First-principles data

AsCaSiZn$_2$ [I4mm, no. 107] by DFT (LDA) -> average DOS within approximately ±0.2 eV of the Fermi level 0.303 states/eV per atom
GaIn$_3$P$_2$Sb$_2$ [R3m, no. 160], (0001) plane strained biaxially by +1.2% by rev-vdW-DF2 -> average DOS within approximately ±0.2 eV of the Fermi level 0.050 states/eV per atom, strain-induced change in total energy 2.875 meV/atom, ⟨σ$_∥$⟩ (tension positive) 1.179 GPa
Ir$_4$Ni [R$\bar{3}$m, no. 166], (0001) plane strained biaxially by -1% by DFT-r2SCAN -> average DOS within approximately ±0.2 eV of the Fermi level 1.092 states/eV per atom, strain-induced change in total energy 6.678 meV/atom, ⟨σ$_∥$⟩ (tension positive) -8.056 GPa
AlCa$_2$LaN [P4/mmm, no. 123], at the lattice parameters of Ca$_2$LaInN by MS0 -> average DOS within approximately ±0.2 eV of the Fermi level 0.742 states/eV per atom
Mo$_2$RuTi$_2$ [I4/mmm, no. 139] by rMS-RPBEl -> average DOS within approximately ±0.2 eV of the Fermi level 0.486 states/eV per atom
GeSn$_9$ [R3m, no. 160], (0001) plane strained biaxially by +1.5% by DFT-HSE06 -> average DOS within approximately ±0.2 eV of the Fermi level 0.043 states/eV per atom, strain-induced change in total energy 4.721 meV/atom, ⟨σ$_∥$⟩ (tension positive) 1.451 GPa
Mo2RhIr [Pmmm] by DFT-PBEsol (remark: doubtful) -> average DOS within approximately ±0.2 eV of the Fermi level 0.494 states/eV per atom
CoIrMoW [Pmmm, no. 47], (001) plane strained biaxially by +1.2% by r²SCAN+SOC -> average DOS within approximately ±0.2 eV of the Fermi level 0.511 states/eV per atom, ⟨v$_F$⟩ 6.010 10⁵ m/s, strain-induced change in total energy 6.558 meV/atom, ⟨σ$_∥$⟩ (tension positive) 6.304 GPa